- gas-phase ion-pair formation e⁻ + CuEt → Cu⁻ + C2H5⁺ + e⁻: PBE0-D3(BJ)//ωB97X-D3(BJ) (remark: not checked against measurements) thermochemical reaction threshold ΔE(0 K) 9.13 eV
- shorted Al₀.₇₅Sc₀.₂₅N thin-film capacitor (wurtzite structure, (0001) orientation) with TiB₂(0001) electrodes terminated by boron, 8-cation-plane alloy film, zigzag-chain minority-cation order, AlB₂-type TiB₂ strained to match, abrupt contacts, single-domain state: RPBE on r2SCAN+rVV10 geometries (remark: the same calculation in HSE06 missed its lab check; the electrode is strained by up to 6.8%) electron injection barrier at the electrode from which the polarization points away 1.23 eV, electron injection barrier at the electrode to which the polarization points 2.47 eV, hole injection barrier at the electrode from which the polarization points away 2.68 eV, depth of the valence-band maximum below the electrode Fermi level (P toward the interface) 1.44 eV
- Ga in place of one Cu atom 1.0 Å below the Al-terminated θ-CuAl2(001) surface: rev-vdW-DF2 (remark: this method missed its lab check on pure metals) E_subst for Ga replacing Cu, with μ(Ga) = E(GaH₃, gas) − (3/2)E(H₂, gas) and μ(Cu) = E(solid Cu) per atom -1.02 eV, energy of segregation from the corresponding site 3.5 Å deep to this site (negative if favorable) -0.34 eV
- amorphous indium gallium zinc oxide with an atomic ratio of In:Ga:Zn = 5:1:3, O atom (bonded to 2 In and 1 Zn; 3.17 Å from the defect) at interstitial H (charge -1; as a hydroxyl; nearest metals Zn at 2.7 Å, In at 2.8 Å, In at 2.8 Å, In at 2.8 Å and Zn at 2.9 Å): HSE06 on r2SCAN geometries (remark: such values missed their lab check; a learned potential made the glass; it may ionize in a larger cell; metals trap two of the electrons, and in HSE06 such forms are almost never as stable as charge +1; includes a lasting rearrangement of the glass) ¹⁷O quadrupolar coupling constant C_Q 4.59 MHz
- tetragonal Ru2Al3 in I4/mmm, off-center F on the Ru site: r²SCAN (remark: not checked against measurements) ΔE_f relative to the most stable F site (Ru-rich limit set by E_f = 0 for a native defect) 0.09 eV, ΔE_f relative to the most stable F site (Al-rich limit set by E_f = 0 for a native defect) 0.00 eV, formation energy above that of the most favorable F site, for chemical potentials at the middle of their allowed range 0.00 eV
- HfCl₄ on amorphous Si₂N₂O with 1.7 NH₂/nm², 3.4 OH/nm² and 3.4 NH/nm², molecularly adsorbed at 0.85 per nm²: HSE06-D3//r2SCAN+rVV10 (remark: not checked against measurements; one small patch, and a learned potential made the glass; the surface is metastable, as it has a lower form) binding energy to the surface (negative if bound) -1.91 eV
- an isolated pair of neutral K and Cu atoms, lowest electronic state found, classical scattering by the repulsive part of the potential, by centre-of-mass energy: scalar-relativistic CCSD(T) (remark: not checked against measurements) momentum-transfer cross section at 100 eV 3.20 Å², momentum-transfer cross section at 300 eV 1.88 Å², momentum-transfer cross section at 1000 eV 1.00 Å², momentum-transfer cross section at 3000 eV 0.492 Å²
- gaseous CoCl2(NCMe), NCMe: acetonitrile: r2SCAN-D4//PBE0-D3(BJ) energy of the BS doublet above the quartet 52.4 kJ mol⁻¹
- SiO₂ on strain-relaxed Si₀.₂₅Ge₀.₇₅(001), Si atom (bonded to 4 O at 1.59 to 1.61 Å; 5.8 Å into the amorphous SiO2 from the interface) in a stack: HSE06 ΔSCF (remark: atoms' shifts narrowly missed their lab check; one small model of the interface; the alloy is an ordered stand-in; the frozen core made Si's shifts 12% too large in test molecules; includes this model's interface dipole) E_B − ⟨E_B⟩ for Si 2p (average taken inside the Si₀.₂₅Ge₀.₇₅) 3.98 eV
- bare W(110) substrate, ordered monolayer of the thiol C11H24S (R-SH → RS* + ½ H2, R = undecyl), packing density 4.04 molecules/nm², 2 per supercell: BEEF-vdW on rev-vdW-DF2 geometries (remark: this kind of calculation missed its lab check; such changes were mostly too negative) work function change upon coating -1.92 eV
- gaseous ClF2⁺, singlet, cation of: chlorine difluoride: ωB97X-D3(BJ) harmonic frequency 1 of 3 (lowest to highest) 376 1/cm, harmonic frequency 2 of 3 (lowest to highest) 908 1/cm, harmonic frequency 3 of 3 (lowest to highest) 925 1/cm
- CoSi in P213, neutral Si vacancy, removed Si referred to the pure element: RPBE on rescaled r2SCAN geometries (remark: not checked against measurements) defect formation enthalpy ΔH_f 2.5 eV
- gaseous phosphorus trifluoride (PF3), F atom (bonded to P; one of 3 alike), free molecule: r2SCAN on r2SCAN+rVV10 geometries Q_Bader of F (ground state) -0.80 e, Bader charge on core-ionised F, counting the hole's positive charge 0.00 e
- a-HfO₂ with a surface OH coverage of 6.7 per nm², reaction O-[C6H11]* + Hf(NMe2)4 → O-Hf(NMe2)3* + [C6H11]NMe2 (Hf(NMe2)4 = tetrakis(dimethylamido)hafnium) at a full inhibitor layer of 3-hexyne (bound by hexyne + H* → C6H11*; 2.5 per nm²), less one molecule per cell,, 1.19 nm² supercell: rev-vdW-DF2//r2SCAN+rVV10 (remark: not checked against measurements; an unconfirmed saddle; one patch of a glass that a learned potential made) E_TS relative to the separated reactants 0.34 eV, activation energy from the adsorbed state 1.19 eV
- wet-etch step in which aqueous OH⁻ cleaves the Ge-H bond of the Ge cluster model GeH(GeH₃)₂-H, 6 extra explicit H2O, [etchant] = 1 M, direct route, no adduct: LC-ωPBE-D3(BJ)/SMD//B3LYP-D4 (remark: this method missed its lab check; the change with temperature is unreliable; ωB97M-V's barriers for Ge and SiGe are far above those from measured etch rates) log10 k (Eyring, per bond, k in s⁻¹, 80 °C, 1 M etchant) -6.7
- α-cristobalite SiO2(101) with 4.9 single silanols per nm², reaction O-TaCl4* + ZnEt2 → O-TaEtCl3* + ZnEtCl (ligand swap with a co-reactant; following O-H* + TaCl5 → O-TaCl4* + HCl; the grafted Ta is bonded to one O and one OH of the surface), 1.63 nm² cell: RPBE//r2SCAN+rVV10 (remark: not checked against measurements; no saddle was found; the barrier from the intact adsorbed state is unknown) effective energy barrier including the desorption step (largest climb from any state to any later state) 0.28 eV